Computed values

crystal & symmetry & functional & result \\
\hline
AgAuIn & #129 & r2SCAN & Vzz(Au) -12.6 ×10²¹ V/m²; ηQ(Au) 0.00; absolute value of eQV_zz/h at the gold nucleus 167 MHz; maximum gold nuclear quadrupole resonance (NQR) frequency 83.3 MHz \\
IrSiSe & P21/c & r2SCAN & Vzz(Ir) 14.5 ×10²¹ V/m²; ηQ(Ir) 0.22; absolute value of eQV_zz/h at the iridium nucleus 286 MHz; maximum iridium nuclear quadrupole resonance (NQR) frequency 144 MHz \\
LaIrPd & #74 & r2SCAN & Vzz(Ir) -22.9 ×10²¹ V/m²; ηQ(Ir) 0.17 \\
KHg2 & Imma & r2SCAN & Vzz(Hg) 7.68 ×10²¹ V/m²; ηQ(Hg) 0.10 \\
Ba₂Ag₃AuIn₄ & #115 & r2SCAN & Vzz(Au) 6.82 ×10²¹ V/m²; ηQ(Au) 0.00 \\
ZrAuZn₂ & #63 & r2SCAN & Vzz(Au) 11.2 ×10²¹ V/m²; ηQ(Au) 0.59 \\
YZrP & I4/mmm & r2SCAN & Vzz(Y) -3.75 ×10²¹ V/m²; ηQ(Y) 0.00; Vzz(Zr) -3.88 ×10²¹ V/m²; ηQ(Zr) 0.81; absolute value of eQV_zz/h at the zirconium nucleus 16.5 MHz; maximum zirconium nuclear quadrupole resonance (NQR) frequency 4.51 MHz \\
Sc₅Ag₄Au & #123 & r2SCAN & Vzz(Au) -6.32 ×10²¹ V/m²; ηQ(Au) 0.00; absolute value of eQV_zz/h at the gold nucleus 83.6 MHz; maximum gold nuclear quadrupole resonance (NQR) frequency 41.8 MHz \\
Pd₂PtAu₃ & #2 & r2SCAN & Vzz(Pt) -5.32 ×10²¹ V/m²; ηQ(Pt) 0.83 \\
MgCd₂OsO₆ & #14 & r2SCAN & Vzz(Os) -18.3 ×10²¹ V/m²; ηQ(Os) 0.47; absolute value of eQV_zz/h at the osmium nucleus 380 MHz; maximum osmium nuclear quadrupole resonance (NQR) frequency 197 MHz \\
Ru4RhPt4 & I4/mmm & r2SCAN & Vzz(Pt) 2.51 ×10²¹ V/m²; ηQ(Pt) 0.07 \\
NaAuP & #12 & r2SCAN & Vzz(Au) -52.7 ×10²¹ V/m²; ηQ(Au) 0.77 \\
Fe₂RhIr₃ & #63 & r2SCAN & Vzz(Fe) -0.57 ×10²¹ V/m²; ηQ(Fe) 0.48; ηQ(Rh) 0.49 \\
NbRuPtCu & #47 & r2SCAN & Vzz(Pt) 16.5 ×10²¹ V/m²; ηQ(Pt) 0.20 \\
SrIrAgGe & P4/nmm & r2SCAN & Vzz(Ir) 16.6 ×10²¹ V/m²; ηQ(Ir) 0.00 \\
NaAuI₆ & #2 & r2SCAN+rVV10 & Vzz(Au) 10.1 ×10²¹ V/m²; ηQ(Au) 0.36 \\
BaLaIrO₆ & #149 & r2SCAN & Vzz(Ir) 4.44 ×10²¹ V/m²; ηQ(Ir) 0.00; absolute value of eQV_zz/h at the iridium nucleus 87.5 MHz; maximum iridium nuclear quadrupole resonance (NQR) frequency 43.8 MHz \\
Ca₂Ir₃Ge & #166 & r2SCAN & Vzz(Ir) -22.8 ×10²¹ V/m²; ηQ(Ir) 0.12 \\
VMoRuPt & Pmmm & r2SCAN & Vzz(Pt) -5.43 ×10²¹ V/m²; ηQ(Pt) 0.33 \\
SrPt2In5 & Immm & r2SCAN & Vzz(Pt) 5.76 ×10²¹ V/m²; ηQ(Pt) 0.09 \\
ZrNi₂Pt & #63 & r2SCAN & Vzz(Pt) 17.0 ×10²¹ V/m²; ηQ(Pt) 0.51 \\
Sc₂Au₂Zn₁₅ & #166 & r2SCAN & Vzz(Au) 2.76 ×10²¹ V/m²; ηQ(Au) 0.00 \\
PtCu₁₅Zn₄ & #123 & r2SCAN & Vzz(Pt) 1.27 ×10²¹ V/m²; ηQ(Pt) 0.00 \\
HgScI₃ & #12 & r2SCAN+rVV10 & Vzz(Hg) 2.07 ×10²¹ V/m²; ηQ(Hg) 0.16; absolute value of eQV_zz/h at the mercury nucleus 19.4 MHz; maximum mercury nuclear quadrupole resonance (NQR) frequency 9.73 MHz \\
Sr₂NiAuSn₄ & #38 & r2SCAN & Vzz(Au) -6.40 ×10²¹ V/m²; ηQ(Au) 0.40 \\
Ta₄IrC₂ & #63 & r2SCAN & Vzz(Ir) 31.1 ×10²¹ V/m²; ηQ(Ir) 0.41; absolute value of eQV_zz/h at the iridium nucleus 613 MHz; maximum iridium nuclear quadrupole resonance (NQR) frequency 315 MHz; ηQ(C) 0.18 \\
PtAu₃ & #12 & r2SCAN & Vzz(Pt) -3.97 ×10²¹ V/m²; ηQ(Pt) 0.03 \\
YPt₂Al₅ & #71 & r2SCAN & Vzz(Pt) -2.05 ×10²¹ V/m²; ηQ(Pt) 0.66 \\
KHg₂AuBr₈ & #2 & r2SCAN+rVV10 & Vzz(Hg) -53.1 ×10²¹ V/m²; ηQ(Hg) 0.11 \\
MnPtGa & P-6m2 & r2SCAN & Vzz(Mn) -0.05 ×10²¹ V/m²; ηQ(Mn) 0.00; absolute value of eQV_zz/h at the manganese nucleus 0.402 MHz; maximum manganese nuclear quadrupole resonance (NQR) frequency 0.121 MHz; Vzz(Pt) 8.20 ×10²¹ V/m²; ηQ(Pt) 0.00 \\
Fe5CoPt2 & I4/mmm & r2SCAN & Vzz(Pt) -2.89 ×10²¹ V/m²; ηQ(Pt) 0.08 \\
Ca₂Au₂Pb & #127 & r2SCAN & Vzz(Au) 23.8 ×10²¹ V/m²; ηQ(Au) 0.27 \\